First-principles data

[DFT-PBE] MgBiSbSe₄ (No. 12), +2% [100] uniaxial strain, lateral dimensions fixed (remark: doubtful: the differences between the cells may be largely numerical noise or rounding): hole effective mass (harmonic mean over directions) = 0.742 m₀
[HSE06@PBE] Na₂Se (sodium selenide) (No. 194): calculated direct band gap = 1.890 eV
[DFT-r2SCAN] KLaSn₂O₆ (No. 25): E_f = -2.37 eV/atom
[rev-vdW-DF2] Sn8C7Ge (P3m1), -0.8% biaxial strain in the (0001) plane: density of states N(E) averaged over approximately EF ± 0.4 eV = 0.157 states/eV per atom, mean in-plane normal stress in the tension-positive convention = -1.544 GPa
[PET-OMAD-S (machine-learned potential)] NbO₂ (niobium dioxide), atomically thin sheet, both in-plane lattice constants changed by +1%: ΔE vs. the undeformed cell = 3.969 meV/atom, mean in-plane 2D stress (positive = tensile) = 2.515 N/m
[DFT-PBE] InGa2PBi2 (I-4m2): bulk modulus B = 41 GPa
[DFT-r2SCAN] In2NAs (P3m1), +1% biaxial strain in the (0001) plane: density of states N(E) averaged over approximately EF ± 0.2 eV = 0.159 states/eV per atom, Fermi-surface average of vF = 3.708 10⁵ m/s
[DFT-PBEsol] AuGaTe₂ (No. 166) (remark: without LO-TO splitting): highest-frequency Γ mode without LO–TO splitting = 145 cm-1